{"formula": "Bi2O2Se", "sg": "I4/mmm", "case": "cleavage on the (001) plane, anti-ThCr2Si2-type structure, cut between atomic planes 1.81 Å apart, with Se outermost on one side and Bi on the other", "xc": "r²SCAN", "remark": "may depend on the slab's thickness", "maximum atomic moment m_max in the large-separation limit of rigid cleavage [μ_B]": 0.52}
{"formula": "monoclinic hafnium dioxide", "sg": "P2_1/c", "case": "Fe in an interstitial position, μ_tot(q = +3) = 3 μB, μ_tot(q = +2) = 4 μB", "xc": "DD-r2SCAN", "remark": "a lower electronic state was found; such values missed their lab check", "luminescence band width at 0 K for capture of an electron by the defect with charge +3 [eV]": 0.67}
{"formula": "amorphous SiO2 with 4.1 Si-CH3 per nm²", "case": "band of the symmetric Si-C stretch of CH3 bonded to Si (one mode per cell), lateral cell size 1.5 nm²", "xc": "GGA-PBEsol", "remark": "not checked against measurements; one small patch, and a learned potential made the glass; less sure, as it couples to atoms that were held; rough, from few k-points", "sum of the two in-plane components of the infrared intensity per cell [km/mol]": 13}
{"formula": "hydroxylated MgO(111), with 13.1 bridging OH per nm²", "case": "band of the O-H stretch of weakly hydrogen-bonded OH bonded to Hf and three Mg (the lower in wavenumber of 2 such; one mode per cell) at the reacting site after the step O-H* + Hf(NMe2)4 → O-Hf(NMe2)3* + HNMe2, 0.9 nm² cell", "xc": "r2SCAN+rVV10", "remark": "not checked against measurements; the product may have lower forms", "infrared intensity I⊥ (per cell, field perpendicular to the surface plane) [km/mol]": 1.5}
{"formula": "amorphous mixed oxide of indium, gallium and zinc in the atomic proportions 2:1:1", "case": "O atom (neighbours Ga at 1.98 Å (which has 5 O), In at 2.11 Å (5 O), In at 2.20 Å (6 O), In at 2.32 Å (6 O)), no defects, quench #8, broadening = 1 eV, energy calibrated to expt. ZnO peak", "xc": "LAK with a full core hole on r2SCAN geometries", "remark": "such values missed their lab check; a learned potential made the glass", "X-ray absorption onset E_onset at the O K edge (0.25 Mb criterion) [eV]": 531.84, "centre of gravity of the oxygen K-edge X-ray absorption spectrum over 528–548 eV [eV]": 538.59, "photon energy of the 1st of 2 absorption maxima at the oxygen K edge [eV]": 533.3, "O K-edge photoabsorption peak location (no. 2 of 2) [eV]": 539.3}
{"formula": "boron nitride (BN)", "sg": "F-43m", "case": "N vacancy, μ_tot(q = +2) = 1 μB, μ_tot(q = +1) = 0 μB", "xc": "HISS", "remark": "such values missed their lab check", "reorganization energy in charge state +2, from the optimized geometry of charge state +1 [eV]": 1.19, "SHR in charge state +2, from the geometry of charge state +1": 13, "effective phonon energy ħΩ in charge state +2, along the +2/+1 configuration coordinate [meV]": 89, "reorganization energy in charge state +1, from the optimized geometry of charge state +2 [eV]": 1.08, "SHR in charge state +1, from the geometry of charge state +2": 11, "effective phonon energy ħΩ in charge state +1, along the +2/+1 configuration coordinate [meV]": 88}
{"formula": "Σ9 (221)[1-10] STGB in fcc Cu", "case": "tension along z (GB normal) at 0 K, εxx = εyy = 0, 40-site bicrystal, min. width 2.5 Å, inter-GB distance 12 Å, ENCUT = 450 eV, εzz referred to the pure bicrystal length, σzz > 0 for tension", "xc": "r²SCAN", "σn at ε = 0% [GPa]": 0.0, "σn at ε = 3% [GPa]": 5.8, "σn at ε = 6% [GPa]": 10.0, "σn at ε = 9% [GPa]": 13.2}
{"formula": "hydroxylated m-ZrO2(-111) at a bridging OH coverage of 4.5 nm⁻²", "case": "surface Zr atom (bonded to 6 O, and to N of the adsorbate; 1.6 Å below the adsorbate-free surface's top heavy atom) beside intact adsorbed NF3, at a coverage of 0.75/nm²", "xc": "HSE06 ΔSCF on r2SCAN+rVV10 geometries", "remark": "its lab check passed, but had no case like this; its calibration, in a metal, may not carry over; at best metastable, as a reacted form is lower; less sure for a transition metal in a compound", "EB(Zr 3d5/2) (adsorbate-free surface E_vac = 0, calibrated to one experimental line) [eV]": 185.88}
{"formula": "amorphous indium gallium zinc oxide (In:Ga:Zn = 1:2:1 in atomic ratio) with interstitial hydrogen", "case": "Fermi energy at EC, chemical potential set by ½H2", "xc": "r²SCAN", "remark": "a learned potential made the glass; the activation energy is too high, to judge by measurements", "standard deviation over samples of the minimum E_form plus long-range migration barrier, charge state +1 [eV]": 0.14}
{"formula": "clean (10-10) surface of wurtzite ZnO", "case": "O atom (bonded to H and C; donating an H bond to O) of intact adsorbed HCOOH, at a coverage of 0.75/nm²", "xc": "HSE06 ΔSCF on r2SCAN+rVV10 geometries", "remark": "not checked against measurements; at best metastable, as a reacted form is lower", "O 1s binding energy shift relative to O bonded to H and C in gas-phase HCOOH [eV]": -2.80}
{"formula": "perovskite CaTiO3 with 2 substitutional Gd_Ca and 1 V_Ca in 8 formula units", "case": "most stable of the arrangements considered, mechanically free, symmetry Pm, pseudocubic a, b, c from shortest to longest", "xc": "DFT-LDA", "remark": "not checked against measurements; the perovskite cell's tilts and polarity may come from its cation order; the cell is polar, so this may be a frozen ferroelectric's response; includes local shifts around the defects", "ionic contribution to the polarization based on formal charges [μC/cm²]": 16.5}
{"formula": "amorphous ternary oxide containing gallium and zinc in a mole ratio of 2 to 1", "case": "Zn atom (bonded to 4 O; 3.76 Å from the defect) at an O vacancy holding one H (charge +1; as H on metal; the missing O was bonded to 2 Ga and 1 Zn; nearest metals Ga at 1.9 Å, Zn at 2.0 Å, Ga at 2.5 Å, Ga at 2.5 Å and Zn at 3.5 Å)", "xc": "HSE06 on r2SCAN geometries", "remark": "such values missed their lab check; a learned potential made the glass; includes a lasting rearrangement of the glass", "nuclear quadrupole coupling constant C_Q of ⁶⁷Zn [MHz]": 23.2}
{"formula": "short-circuited RuAl(110)/Hf0.5Zr0.5O2(001)/RuAl(110) capacitor with a ferroelectric Pca2_1 film", "case": "8 cation planes thick, ordered alloy, CsCl-type RuAl strained to fit the film, abrupt single-domain model, polarization counted from cubic fluorite, with 1/2 O added and 1/2 H added for each outermost cation at its top interface, polarized toward the top interface", "xc": "PBEsol on r2SCAN+rVV10 geometries", "remark": "the same calculation in HSE06 missed its lab check", "conduction-band offset from the electrode Fermi level (P away from the interface) [eV]": 1.39, "Schottky barrier for electrons ΦBn (P toward the contact) [eV]": 1.63, "hole barrier Φh at the interface with negative bound polarization charge [eV]": 2.65, "hole injection barrier at the electrode to which the polarization points [eV]": 2.40}
{"formula": "wurtzite AlN with oxygen substituted on 6.25% of anion sites and a compensating cation-vacancy concentration of 2.08% of cation sites", "case": "(0001)-oriented film, -2% biaxial strain, Al47N45O3 supercell", "xc": "r2SCAN+rVV10", "remark": "the same calculation in HSE06 missed its lab check", "calculated band gap (counting any defect levels) [eV]": 4.14}
{"formula": "the seventh transition state in the aqueous cleavage of the Si-N bond of Si(OSiH3)(NH2)2-NHSiH3 (a cluster model of silicon oxynitride) by H3PO4 with H3O⁺", "case": "3 further explicit waters, etchant at 1 mol/L, its parts already together, associative path; at this point: Si-N breaks", "xc": "B3LYP-D4/C-PCM", "Si–N distance to the leaving group [Å]": 2.924, "abs(ν_imag) [1/cm]": 73}
{"formula": "the reaction HCHO* → CH2* + O* on Ru(0001) precovered with 2.9 tmm per nm²", "case": "1.02 nm² cell, tmm: trimethylenemethane", "xc": "RPBE//rev-vdW-DF2", "remark": "the reactant is unbound in this method, so this means little", "barrier height from the adsorbed reactant to the transition state [eV]": 1.13}
{"formula": "HCOOH* → CHOH* + O* on Rh(111) precovered with 3.0 CH2CHCH2/nm²", "case": "simulation cell of 1.01 nm² in the surface plane", "xc": "rev-vdW-DF2", "remark": "not checked against measurements", "energy of reaction with all species adsorbed separately [eV]": 0.17}
{"formula": "dinickel silicide (Ni2Si)", "sg": "Pnma", "case": "B in an interstitial position, most favorable position, B surrounded by 5 Ni and 3 Si atoms, supplied by B2H6 decomposition with H2 evolution", "xc": "r²SCAN", "remark": "not checked against measurements", "solution energy without ZPE correction [eV]": 2.27, "ZPE-corrected solution energy [eV]": 1.95}
{"formula": "amorphous In-Ga oxide (In:Ga = 1:5)", "case": "O atom (neighbours Ga at 1.83 Å (which has 4 O), Ga at 1.90 Å (5 O), In at 2.11 Å (6 O)), defect-free, quenched sample 5, 1 eV broadening, energy scale calibrated to ZnO's measured peak", "xc": "LAK with a full core hole on r2SCAN geometries", "remark": "not checked against measurements; a learned potential made the glass", "oxygen K-edge photoabsorption cross section at peak 1 of 4 [Mb]": 0.95, "O K-edge XANES peak height (absolute cross section, 2nd of 4 peaks) [Mb]": 0.82, "O K-edge NEXAFS cross section at the 3rd of 4 maxima [Mb]": 0.83, "O K-edge XAS peak cross-section (peak 4 of 4) [Mb]": 0.48}
{"formula": "interstitial Ta in amorphous Ta2N", "case": "geometry-optimized from the largest cavities, site average", "xc": "r²SCAN", "remark": "not checked against measurements; a learned potential made the glass; the glass settled further at some sites", "E_sol (ref. bulk Ta) [eV]": 0.14}
{"formula": "adsorbed Mo(CH2CHCH2)4 on Mo(110) with preadsorbed O at 9.1 atoms/nm²", "case": "simulation cell of 1.75 nm² in the surface plane", "xc": "rev-vdW-DF2", "remark": "this method missed its lab check on clean surfaces; it binds differently on the clean surface", "change in E_ads with respect to the pristine surface (positive = less strongly bound) [eV]": 1.03}
{"formula": "hydroxylated α-Al2O3(1-102) with 4.1 terminal and 4.1 bridging OH per nm²", "case": "etch step HBr(g) → Br (on 1 Al) + H (on 1 O) (HBr splitting its H-Br bond, starting over Al and O), periodic slab with a lateral area of 1.22 nm²", "xc": "HSE06-D3(BJ)//r2SCAN+rVV10", "calculated Eg of the thin slab before reaction, surface states included [eV]": 6.15, "vacuum-referenced highest occupied eigenvalue of the slab prior to the step [eV]": -7.38, "vacuum-aligned LUMO level of the starting slab [eV]": -1.23, "calculated bandgap of the thin slab with surface states in the adsorbed-product configuration [eV]": 5.54}
{"formula": "N on O's site in amorphous In-Zn oxide (In:Zn = 1:5)", "case": "at an O site originally bonded to Zn at 2.08 Å, Zn at 2.08 Å, In at 2.20 Å, In at 2.31 Å", "xc": "HSE06 (relaxed in HSE06)", "remark": "a learned potential made the glass; not checked against measurements, and a related check on crystals missed; one site in one model; includes a lasting rearrangement of the glass", "donor ionization energy (+/0) [eV]": 0.39, "transition level ε(+/−) measured from the VBM [eV]": 1.50, "transition level ε(+/0) measured from the VBM [eV]": 1.74}
{"formula": "Σ5 (210)[001] symmetric tilt coincidence-site-lattice boundary in CsCl-type RuAl with P occupying the Al site", "case": "most compressed Al substitutional site, solute coverage 1/1.19 nm⁻²", "xc": "r²SCAN", "remark": "not checked against measurements", "solute segregation energy, referenced to a substitutional site in bulk RuAl (negative values favour segregation) [eV]": -0.84}